## Ta₂Ti₃Ir (R3̄m, rhombohedral)
PBEsol results
heat of formation: -0.36 eV/atom

## W2Mo2Ge3Si5 (P4mm)
SevenNet-l3i5 (machine-learned potential) results
B0: 219 GPa

## SiGe (R-3m)
r2SCAN results
volume per atom: 21.4 Å³/atom

## BaNiSi₂ (R3m, rhombohedral)
r2SCAN results
crystallographic density Dx: 5.043 g/cc
average nearest-neighbor distance: 2.577 Å
lattice parameter a: 3.949 Å
lattice parameter c: 18.44 Å
average Ba-site bond length (11 nearest neighbors): 3.465 Å